Computed values

| Crystal | Space group | Theory | Result |
|---|---|---|---|
| orthorhombic Nb2BiO6F | #74 | r2SCAN+rVV10 | density 5.96 g/cm³; cohesive energy 5.95 eV/atom |
| orthorhombic TiTe5 | #63 | r2SCAN+D4 | density 5.87 g/cm³; energy above competing phases 4 meV/atom; states at Fermi level 0.10 per eV per atom |
| cubic GaBa3O | #221 | r2SCAN | density 5.16 g/cm³; energy above competing phases 23 meV/atom; cohesive energy 3.65 eV/atom; states at Fermi level 0.70 per eV per atom |
| hexagonal Nb4NiSe8 | #194 | r2SCAN+rVV10 | density 6.78 g/cm³; energy above competing phases -13 meV/atom; cohesive energy 5.09 eV/atom; states at Fermi level 0.32 per eV per atom |
| hexagonal AgCu72Si23 | #187 | PBEsol | density 7.95 g/cm³; energy above competing phases 16 meV/atom; states at Fermi level 0.28 per eV per atom |
| monoclinic Ir2InO6 | #11 | r2SCAN | density 9.56 g/cm³; energy above competing phases 88 meV/atom; cohesive energy 4.80 eV/atom |
| triclinic Ca12Ti11SiB24O72 | #2 | r2SCAN | density 3.27 g/cm³; energy above competing phases 11 meV/atom; cohesive energy 6.63 eV/atom |
| monoclinic BN4S4F3 | #14 | r2SCAN+rVV10 | density 2.27 g/cm³; energy above competing phases 334 meV/atom; cohesive energy 4.06 eV/atom |